Calculated properties

Calculations on FC6H4NH2 adsorbed on bare Cu(111) (0.88 nm² cell) with rev-vdW-DF2//r²SCAN+rVV10 (remark: this method missed its lab check on desorption) yield a molecular adsorption energy (negative if bound) of -0.88 eV. Calculations on the reaction O-H* + Hf(OtBu)4 → O-Hf(OtBu)3* + tBuOH (Hf(OtBu)4 = tetrakis(tert-butoxo)hafnium) at a full inhibitor layer of butylphosphonic acid (bound by BuPO3H2 + OH* → PC4H10O3* + H2O; 3.3 per nm²), less one molecule per cell, on amorphous HfO2 with 6.7 OH per nm² (1.19 nm² cell) with optB88-vdW//r²SCAN+rVV10 (remark: not checked against measurements; a surface atom is drawn up, over an unknown barrier; an unconfirmed saddle; one patch of a glass that a learned potential made) yield a transition-state energy (relative to the separated reactants) of -0.76 eV and a shift of the transition-state energy by the inhibitor (inhibited less uninhibited surface, each at its best site) of 1.29 eV. With BEEF-vdW on rescaled rev-vdW-DF2 geometries, we obtain for B in place of one Ti atom in the top plane of the Si/Ti-terminated C54-TiSi2(131) surface (B relaxes to an off-site position, axes chosen so that a < b < c) (remark: the same calculation in rev-vdW-DF2 missed its lab check on pure metals; metastable, as the impurity lies lower away from the site; reference state: metastable, as the impurity lies lower away from the site) a segregation energy (from the like site 4.6 Å deep, negative if this site is favored) of -2.16 eV. With r²SCAN+rVV10, we obtain for the reaction Al(hfac)2* + F* → Al vacancy + AlF(hfac)2(g) at a top Al atom (originally bonded to 4 F and 2 O) on AlOF (amorphous) (rebuilt surface, 1.39 nm² simulation cell) (remark: not checked against measurements; a state may be metastable; one site of one small amorphous model) a desorption energy of the etch product of 4.27 eV. With HSE06 (partly with r²SCAN force constants) + T-matrix and Boltzmann transport, we obtain for a vanadium-for-Ga substitution in ZnInGaO4 (indium gallium zinc oxide) (R3m) (ordered structure, +2 charge state, defect concentration 1×10²⁰ cm⁻³, electron-phonon scattering neglected) (remark: the same calculation in r2SCAN missed its lab check on dopants that give free carriers; the defect's scattering is probably a little low; the real, disordered material conducts heat much less well) a lattice thermal conductivity at 300 K (perpendicular to c) of 24.8 W/(m K) and a lattice thermal conductivity at 300 K (along c) of 18.4 W/(m K). Calculations on a C atom (in C9H24HfN3; bonded to 3 H and N; one of 3 alike) of the adsorbed product of the step Hf(NEtMe)4 → Hf(NEtMe)3* + NEtMe* on bare monoclinic ZrO2(-111) (coverage 0.75 per nm²) with r²SCAN on r²SCAN+rVV10 geometries (remark: the product may have lower forms) yield a Bader charge of C (ground state) of 0.38 e, a Bader charge of C (with the core hole, counting its charge) of -0.79 e, an adsorbate's gain of Bader electrons with the core hole (which overstates the charge transfer) of 0.19 and a range of the initial-state C 1s shifts over the like atoms (highest less lowest) of 0.19 eV. With rev-vdW-DF2//r²SCAN+rVV10, we obtain for the reaction MoO2Cl2 → MoO2Cl2* (between the inhibitors) at a full inhibitor layer of butanal (bound by butanal → C4H7O* + ½ H2; 5.9 per nm²) on Mo (110), bare (1.54 nm² supercell) (remark: not checked against measurements; the adsorbed precursor is ionized, so this holds only at about one per cell; the top may be a constrained point on the way into the layer) an activation barrier (from the adsorbed state) of 1.38 eV. Calculations on gaseous Mo(CH3CH(CH3)O)Cl4 with ωB97M-V//ωB97X-D3(BJ) yield a ground-state spin multiplicity of 2. With transition-state theory on optB88-vdW//r²SCAN+rVV10, we obtain for (2,4-dimethylpentadienyl)(ethylcyclopentadienyl)ruthenium adsorbed on a full inhibitor layer of trimethoxy(propyl)silane (bound by Si(nPr)(OMe)3 → SiC5H13O2* + CH3O*; 1.7 per nm²), less one molecule per cell, on bare TiN(100) (1.78 nm² cell) (remark: not checked against measurements; its electronic state is in doubt; with estimated vibrations) a Arrhenius activation energy of molecular desorption (250 °C) of 1.08 eV, a log10 of the rate constant of molecular desorption in s⁻¹ (150 °C) of 6.1, a log10 of the rate constant of molecular desorption in s⁻¹ (250 °C) of 8.5 and a log10 of the rate constant of molecular desorption in s⁻¹ (350 °C) of 10.2. With r²SCAN+rVV10, we obtain for 4-atom Pt nucleus on a substrate-free MoS2 monolayer with one S vacancy for every 16 top S sites (energetically preferred 3D or upright adsorption geometry) a shortest Pt-Pt distance within the cluster of 2.54 Å, a shortest distance to a surface S atom of 2.33 Å, a net Bader charge on the cluster of -0.06 e, a net Hirshfeld spin moment on the cluster of 0.0 μB and an adhesion energy against the free cluster frozen in this shape (positive if bound) of 7.58 eV. Calculations on a bilayer of MoSSe (S-Mo-Se from the bottom) on MoSSe (Se-Mo-S from the bottom) sliding from AbA BcB to AbA CaC stacking (stacking sequence read from the bottom up, capital letters denote anions) with r²SCAN+rVV10 (remark: not checked against measurements) yield a sliding barrier per area of 1.747 meV/Å², a peak interlayer shear stress of 471 MPa, a 2D elastic constant C11 of one layer of 132.2 N/m and a 2D elastic constant C12 of one layer of 31.5 N/m. With HSE06-D3(BJ)//r²SCAN+rVV10, we obtain for the reaction GeH3SiH3(g) → GeH3* + SiH3* (dissociative adsorption) at two neighbouring rebonded atoms at a step's foot (bare Si and bare Si) on otherwise H-covered Si(001)-2×1 with rebonded SB steps (4.73 nm² cell) (remark: r2SCAN+rVV10 missed its lab check on barriers) an activation barrier (from the adsorbed state) of 0.18 eV, a transition-state energy (relative to the separated reactants) of -0.47 eV and an overall barrier (largest rise from any state to a later one) of 0.18 eV. With ωB97M-V/SMD//B3LYP-D4, we obtain for the wet-etch step in which aqueous HF2⁻ breaks the Si-Ge bond of the SiGe cluster model SiF3-GeH3 (microsolvated by 3 extra waters, 1 mol/L etchant, associative route) (remark: this method missed its lab check; ωB97M-V's barriers for Ge and SiGe are far above those from measured etch rates) a gas-phase electronic part of the Gibbs energy barrier at 25 °C of 128.5 kJ/mol, a continuum solvation part of the Gibbs energy barrier at 25 °C of -94.1 kJ/mol, a zero-point part of the Gibbs energy barrier at 25 °C of -2.1 kJ/mol, a thermal enthalpy part of the Gibbs energy barrier at 25 °C of -2.6 kJ/mol and an entropic (-TΔS) part of the Gibbs energy barrier at 25 °C of 7.7 kJ/mol. Calculations on an O atom (bonded to 3 In; 3.22 Å from the defect) at an O vacancy holding one H (charge -1; as H on metal; the missing O was bonded to 2 In and 1 Ga; nearest metals Ga at 1.9 Å, In at 2.2 Å, In at 2.5 Å, In at 3.5 Å and In at 3.7 Å) in a-In–Ga–Zn–O with cation ratio In:Ga:Zn = 3:1:1 with HSE06 on r²SCAN geometries (remark: such values missed their lab check; a learned potential made the glass; it may ionize in a larger cell; metals trap two of the electrons, and in HSE06 such forms are almost never as stable as charge +1) yield a quadrupole coupling C_Q of ¹⁷O of 4.33 MHz. With ωB97M-V//ωB97X-D3(BJ), we obtain for the gas-phase dissociative ionization e⁻ + Sb2 → Sb⁺ + Sb + 2 e⁻ (parent molecule: diantimony) (remark: not checked against measurements; an atom's spin-orbit lowering may be too small) a thermochemical threshold energy at 0 K of 11.10 eV. With r²SCAN on r²SCAN+rVV10 geometries, we obtain for an F atom (in F5Mo; bonded to Mo) of the adsorbed product of the step O-H* + MoF6 → O-MoF5* + HF on hydroxylated (0001) surface of α-Al2O3 with a bridging OH density of 15.3 nm⁻² (surface coverage 0.73 nm⁻²) (remark: the product may have lower forms) a Bader charge of F (ground state) of -0.60 e.